* ordered Y₃Sc₀.₅In₀.₅N₄ in #12, uniaxial strain ∥ [100]: +1.5%: GGA-PBEsol orientationally averaged effective hole mass (harmonic average) 0.529 m₀, E_strain 2.795 meV atom⁻¹, σ (uniaxial, tension positive) 4.499 GPa
* SnMgO₂ in #99: PBE+D3(BJ) orientationally averaged effective hole mass (harmonic average) 1.110 m₀
* Al₂InB₃N₆ in #38: DFT-LDA (remark: doubtful) orientationally averaged effective hole mass (harmonic average) 1.057 m₀
* CsNbO₃ (cesium niobate) in #38: r²SCAN orientationally averaged effective hole mass (harmonic average) 2.687 m₀
* AuNaC₂N₂ in #148: optB88-vdW (remark: doubtful) orientationally averaged effective hole mass (harmonic average) 0.395 m₀
* Ti₂SiN₄ in #122: GGA-PBE orientationally averaged effective hole mass (harmonic average) 1.252 m₀
* ordered In₀.₇₅Al₀.₂₅P in #38, uniaxial strain ∥ [010]: +2%: GGA-PBE orientationally averaged effective hole mass (harmonic average) 0.173 m₀, E_strain 2.754 meV atom⁻¹, σ (uniaxial, tension positive) 1.772 GPa
* Na2As2SnS6 in P-3: DFT-LDA orientationally averaged effective hole mass (harmonic average) 1.056 m₀
* MgSrBr₄ in #123: r²SCAN orientationally averaged effective hole mass (harmonic average) 0.818 m₀
* MgB2H8 in P42nm: DFT-LDA orientationally averaged effective hole mass (harmonic average) 1.857 m₀
* ordered YSc₀.₅Ga₀.₅N₂ in #166, uniaxial strain ∥ [1-100]: -4.5%: r²SCAN orientationally averaged effective hole mass (harmonic average) 0.494 m₀, E_strain 19.31 meV atom⁻¹, σ (uniaxial, tension positive) -11.96 GPa
* ordered GaSe₀.₂₅S₀.₇₅ in #156, +2.4% biaxial strain parallel to (0001): PBE+D3(BJ) orientationally averaged effective hole mass (harmonic average) 0.284 m₀, direction-averaged in-plane stress σ_ip (positive for tension) 2.766 GPa